Computed values

At the r2SCAN+rVV10 level, AlCuBa₂ (No. 160) shows a lightness (L*) of 83, a CIE a* of -5, a CIE b* of 15 and a chroma (C*ab) of 16.

According to DFT (r2SCAN), zeta-Sn₃Cu₁₀ (No. 176) has a stiffness coefficient c11 of 200 GPa, a stiffness coefficient c12 of 94.6 GPa, a stiffness coefficient c13 of 88.1 GPa, a stiffness coefficient c33 of 216 GPa and a stiffness coefficient c44 of 41.4 GPa.